DFT results

LAK run on TiNiSi-type ScRuSi (remark: not checked against measurements) finished: specific Sharvin conductance, (001) plane = 0.546 ×10¹⁵ S/m², specific Sharvin conductance, (100) plane = 0.393 ×10¹⁵ S/m², specific Sharvin conductance, (010) plane = 0.655 ×10¹⁵ S/m², specific Sharvin conductance, (110) plane = 0.592 ×10¹⁵ S/m², specific Sharvin conductance, (101) plane = 0.484 ×10¹⁵ S/m², specific Sharvin conductance, (011) plane = 0.650 ×10¹⁵ S/m²
r²SCAN run on Rh (space group Fm-3m), migration of the carbon interstitial, C in 4-fold Rh coordination at the rate-determining saddle point for three-dimensional diffusion finished: net Bader charge of carbon = -0.42 e, QTAIM atomic basin volume of C = 6.9 Å³
PBEsol on HSE06 geometries run on diamond cubic Si (space group Fd-3m), Ni on Si's site, charge -2, spin 1, about C3v symmetry, nucleus: Si with 1 Ni at 2.26 Å and 3 Si at 2.35 to 2.37 Å, 2.26 Å from the atom with the most spin, mean of 3 alike finished: net unpaired spin inside the atomic Voronoi polyhedron = 0.160 electrons
HISS run on an interstitial O2 molecule in amorphous In-Ga-Zn oxide (In:Ga:Zn = 5:1:6), mean over sites beside voids (remark: a learned potential made the glass; not checked against measurements, and a related check on crystals missed) finished: (0/−2) thermodynamic transition level below the conduction band edge = 0.96 eV, (0/−1) thermodynamic transition level below the conduction band edge = 1.19 eV, (−1/−2) thermodynamic transition level below the conduction band edge = 0.71 eV
r²SCAN run on AlN, arsenic replacing aluminum (As_Al), q = +2 (remark: such values missed their lab check) finished: initial-state N 1s BE shift vs. the perfect crystal (avg. of 4 atoms, 1.8 Å from defect center) = 2.69 eV, initial-state N 1s core-level binding energy shift relative to the pristine crystal for an atom 3.1 Å from the defect center = 0.98 eV
rev-vdW-DF2 run on CH3C(CH)O adsorbed on Mo(110) finished: Bader net charge Q_ads = -1.37 e, Δφ on adsorption at 1.12 nm² per adsorbate = -0.38 eV, largest harmonic frequency of the adsorbed species = 3031 cm^-1
ωB97M-V//ωB97X-D3(BJ) run on gaseous ReF, name: rhenium monofluoride (remark: a ground state's spin is unsure) finished: lowest-energy spin multiplicity = 5
transition-state theory on optB88-vdW//r2SCAN+rVV10 run on bare Cu(111), RuO4 adsorbed on a full inhibitor layer of aniline (bound by aniline → C6H6N* + ½ H2; 5.4 per nm²), less one molecule per cell,, 1.48 nm² cell (remark: not checked against measurements; it binds more strongly between the inhibitors; the adsorbed precursor is ionized, so this holds only at about one per cell; with estimated vibrations) finished: Arrhenius activation energy E_a,des for desorption of the intact molecule, T = 250 °C = 0.59 eV, log10 of the rate constant for non-dissociative desorption in s⁻¹ at 150 °C = 8.4, log10 of the rate constant for non-dissociative desorption in s⁻¹ at 250 °C = 9.7, log10 of the rate constant for non-dissociative desorption in s⁻¹ at 350 °C = 10.6
r2SCAN ΔSCF on r2SCAN+rVV10 geometries run on hydroxylated monoclinic ZrO2(-111), with 4.5 bridging OH per nm², surface O atom (bonded to 2 H and Zr; donating an H bond to S; 1.0 Å above the adsorbate-free surface's top heavy atom) beside reacted EtSH (split into C2H5S (on Zr) and H (on O)), coverage 0.75 per nm² (remark: its lab check passed, but had no case like this; other products may be lower) finished: O 1s BE (vs. E_vac of the adsorbate-free surface, one-point calibration to experiment) = 538.00 eV, ΔBE(O 1s) vs. the substrate peak = 3.34 eV, O 1s initial-state shift vs. the substrate line = 1.59 eV, final-state (screening) contribution to the O 1s binding energy shift from the substrate line = 1.75 eV
PBEsol ΔSCF on r2SCAN+rVV10 geometries run on non-crystalline HfO2 carrying 6.7 OH per nm² of surface, surface Hf atom (bonded to 7 O, and to O of the adsorbate; 2.5 Å below the adsorbate-free surface's top heavy atom) beside intact adsorbed Si(OEt)4, coverage 0.84 × 10¹⁴ cm⁻² (remark: its lab check passed, but had no case like this; one small patch, and a learned potential made the glass; a bond of the surface opens; less sure for a transition metal in a compound) finished: ΔBE(Hf 4f7/2) vs. the substrate peak = 0.50 eV
ωB97M-V//ωB97X-D3(BJ) run on gaseous CuMe2, name: dimethylcopper (remark: spin-contaminated) finished: proportion of C 2p character in the vertically ionised molecular orbital = 68 %, proportion of Cu 3d character in the vertically ionised molecular orbital = 20 %, proportion of C 2s character in the vertically ionised molecular orbital = 5 %, portion of the vertically ionised orbital falling outside the shells occupied in the free atoms = 4 %, RMS radius of the vertically ionized orbital = 1.7 angstrom
r2SCAN+rVV10 run on non-polar Pbcn phase of Hf0.5Zr0.5O2, polar-phase (001) in-plane lattice, ε_∥ = -3%, this phase in its lowest-energy epitaxial orientation, single quasirandom Hf16Zr16O64 supercell (remark: not checked against measurements) finished: pseudocubic lattice parameter, shortest axis = 4.889 angstrom, intermediate edge length of the pseudocubic cell = 5.093 angstrom, longest edge of the pseudocubic cell = 5.792 angstrom
r2SCAN+rVV10 run on layered hexagonal Ga0.75Sc0.25N alloyed with Lu (8.33% of the cation sublattice), flat layers imposed, stress-free, Ga32Sc12Lu4N48 SQS supercell, one configuration finished: N effective coordination number = 4.1, mean bond length of nitrogen atoms = 2.040 angstrom
scalar-relativistic MP2 run on silicon–cobalt neutral-atom pair in isolation, lowest-energy state found, zero impact parameter, as a function of c.m. collision energy (remark: not checked against measurements) finished: minimum approach distance at an energy of 100 eV = 0.875 angstrom, minimum approach distance at an energy of 300 eV = 0.671 angstrom, minimum approach distance at an energy of 1000 eV = 0.4535 angstrom, minimum approach distance at an energy of 3000 eV = 0.3005 angstrom
r2SCAN on rescaled RPBE geometries run on Co (space group Fm-3m), interstitial H, ferromagnetic, most stable site, H next to 6 Co, H taken from H2 gas (remark: this functional tends to overestimate metals' moments) finished: energy of solution ΔE_sol (ZPE not included) = 0.39 eV, E_sol incl. RPBE ZPE = 0.41 eV
PBE0-D3(BJ)//ωB97X-D3(BJ) run on gaseous SiCpMe, name: (cyclopentadienyl)(methyl)silicon (remark: not checked against measurements) finished: vertical ionization potential = 7.80 eV, adiabatic ionization energy = 6.96 eV, adiabatic electron affinity (AEA) for forming the rearranged anion = 0.36 eV, VDE of the rearranged anion = 1.01 eV
scalar-relativistic MP2 run on platinum–mercury neutral-atom pair in isolation, most stable electronic state found, E = 0 for the dissociated atoms (remark: not checked against measurements) finished: pair interaction energy at an interatomic distance of 0.45 Å = 8157.6 eV, pair interaction energy at an interatomic distance of 0.9 Å = 581.6 eV, pair interaction energy at an interatomic distance of 1 Å = 363.2 eV, pair interaction energy at an interatomic distance of 1.1 Å = 233.3 eV
RPBE//r2SCAN+rVV10 run on clean GaN(11-20), neutral C atom on N's site, 1.14 nm² cell (remark: r2SCAN+rVV10 missed its lab check) finished: segregation energy from the fifth atomic layer to the top atomic layer (negative if favourable) = -0.78 eV, segregation energy from the fifth atomic layer to the second atomic layer (negative if favourable) = -0.36 eV, E_seg (atomic layer 5 → 3, negative if favorable) = -0.14 eV, segregation energy from the fifth atomic layer to the fourth atomic layer (negative if favourable) = -0.19 eV
RPBE ΔSCF on r2SCAN+rVV10 geometries run on gaseous hydrogen cyanide (HCN), N atom (bonded to C), isolated molecule finished: nitrogen 1s ionisation energy referred to the vacuum level and calibrated against one measured line = 406.60 eV, N 1s CLS relative to N coordinated to 3 H in an isolated NH3 molecule = 1.08 eV
HSE run on near-interface N vacancy in Si2N2O/Si(001), at a depth of 1.7 Å in amorphous Si2N2O from interface 2, 3-fold coordinated by Si (remark: one site in one model; a nearby site is lower; a lower state of another sort isn't counted; this method missed its lab check) finished: +1/0 CTL with respect to the VBM of Si = 0.71 eV, separation of the Si conduction-band bottom from the +1/0 charge-state transition level, E_CBM − ε = 0.42 eV, +1/0 CTL referenced to the VBM of amorphous Si2N2O = 2.43 eV, thermodynamic transition level (+1/0), energy below the conduction band minimum of amorphous Si2N2O = 2.58 eV
GGA-PBEsol run on CsCl-type MgAu (remark: not checked against measurements) finished: ρ₀λ product (constant mean free path approximation) = 8.69 ×10⁻¹⁶ Ω m²
rev-vdW-DF2 run on reaction Al(EtCp)I* → Al(EtCp)* + I* on Al/Co-terminated CoAl(110) (remark: this method missed its lab check; an earlier saddle may be higher) finished: forward activation barrier from the adsorbed reactant = 0.49 eV
B2GP-PLYP-D3(BJ)//ωB97X-D3(BJ) run on the gas-phase dissociative ionization e⁻ + Ta(O)H(OiPr)2 → Ta(O)H(OiPr)⁺ + OiPr + 2 e⁻ (remark: not checked against measurements) finished: 0 K thermochemical threshold energy = 12.73 eV
GGA-PBEsol run on Al3Zr (space group Pm-3m), Zr randomly substituted for Al, c = 5.8/100 per lattice site, or 8% relative to Al sites only finished: smallest nearest-neighbour separation between zirconium atoms = 2.84 angstrom, d_min(Zr–Al) = 2.77 angstrom, smallest nearest-neighbour separation between aluminum atoms = 2.80 angstrom
DD-PBE0 run on oxygen vacancy in amorphous In–Ga–Zn–O (In:Ga:Zn = 3:1:2), averaged across sites (remark: a learned potential made the glass; not checked against measurements; only 13 of 28 sites gave a value; in r2SCAN it would probably ionise first at most sites; a larger cell would probably lower r2SCAN's barrier at most sites) finished: minimum one-hop energy barrier for vacancy migration, charge 0 = 1.85 eV
r2SCAN-D4//PBE0-D3(BJ) run on gas-phase reaction GaMe2(O2CH) → GaMe2 + O2CH (remark: not checked against measurements) finished: DH_298 (bond dissociation enthalpy) = 453.2 kJ mol⁻¹
rev-vdW-DF2//r2SCAN+rVV10 run on bare a-InGaZnO4 slab, etch step CH3Cl(g) → CH3 (on 1 O) + Cl (on 2 Zn) (CH3Cl breaking its C-Cl bond), 1.16 nm² surface cell (remark: not checked against measurements; one patch of a glass that a learned potential made) finished: intrinsic barrier from the adsorbed state = 0.56 eV, transition-state energy vs. reactants at infinite separation = -0.28 eV, activation energy of the reverse reaction = 1.74 eV
detailed balance with unit sticking on rev-vdW-DF2 run on adsorbed H2O on Ru(10-15) (remark: this method missed its lab check on binding energies) finished: log₁₀ of the desorption rate coefficient in s⁻¹ at 200 °C = 6.6, log₁₀ of the desorption rate coefficient in s⁻¹ at 300 °C = 8.0, log₁₀ of the desorption rate coefficient in s⁻¹ at 400 °C = 9.0
r²SCAN run on a-InGaZnO (In:Ga:Zn = 3:2:1), O atom (bonded to 2 In and 1 Ga; 3.29 Å from the defect) at an O vacancy (charge 0; the missing O was bonded to 3 In and 1 Ga; nearest metals Ga at 1.4 Å, In at 1.8 Å, In at 2.3 Å, In at 2.9 Å and Ga at 3.7 Å) (remark: not checked against measurements; a learned potential made the glass; the structure isn't a minimum in HSE06; with the core hole its sign may differ) finished: initial-state O 1s core-level shift (CLS) from the mean O binding energy in the defect-free film = 0.27 eV, initial-state O 1s core-level binding energy shift relative to the same atom in the defect-free structure = -0.18 eV
G0W0 from r2SCAN + r2SCAN relaxation energies run on ordered Hf0.5Zr0.5O2 (space group P21), sulfur replacing oxygen (S_O), ordered alloy structure, 2a position with a local environment of 2 Zr, 1 Hf and 1 O, site–neighbour distances averaging 2.21 Å (remark: an unsure finite-size correction; the host's gap may be too narrow; not converged with the cell's size; not checked against measurements) finished: (+4/+2) thermodynamic transition level above the valence band edge = 1.24 eV
GGA-PBEsol run on RP-phase Sr4Ti3O10 co-doped with 2 La at the Sr site and 2 Al at the Ti site per 2 f.u., lowest arrangement found, stress-free, space group P1, the ideal Ruddlesden-Popper cell's axes a ≤ b (remark: not checked against measurements) finished: lattice constant a = 3.845 angstrom, unit cell parameter b = 3.845 angstrom, c = 27.889 angstrom, V/Z = 206.13 Å³, avg. ∠M–X–M (X = anion linking MX₆ octahedra) = 172.4 °, largest deviation of α, β or γ from 90° = 0.1 °
ωB97M-V/SMD//B3LYP-D4 run on first transition state for Si–Ge bond cleavage in SiH2(GeH3)-GeH3 (SiGe cluster model) by HF in water, 3 further explicit waters, etchant at 1 mol/L, associative path; at this point: Si-F forms and 2 H transfers finished: Wiberg bond index of the Si–Ge bond to the leaving group = 0.79, intrinsic atomic orbital (IAO) charge on the Si center = 0.57 e, IAO charge on the leaving Ge = 0.03 e, Wiberg bond order of the Si–F bond being formed = 0.27